{"compound": "amorphous indium lanthanum oxide (In:La = 5:1 in atomic ratio) with interstitial hydrogen", "system": "8 sampled sites that can trap electrons, Fermi level at the conduction band minimum", "method": "HSE06 (relaxed in HSE06)", "remark": "a learned potential made the glass; not checked against measurements", "share of sites whose stable charge is +1 [%]": 100}
{"compound": "V_O+H complex in a-InTaO with In:Ta = 5:1", "system": "6 sampled sites that can trap electrons, Fermi level at the conduction band minimum", "method": "HISS", "remark": "a learned potential made the glass; not checked against measurements; single trapped electrons weren't searched, and may be lower in hybrids", "share of sites whose stable charge is +1 [%]": 100}
{"compound": "O-vacancy-bound H (one per vacancy) in a-In2O3 with 150 atoms per cell", "system": "7 sampled sites that can trap electrons, Fermi level at the conduction band minimum", "method": "DD-PBE0", "remark": "a learned potential made the glass; not checked against measurements", "share of sites whose stable charge is +1 [%]": 100}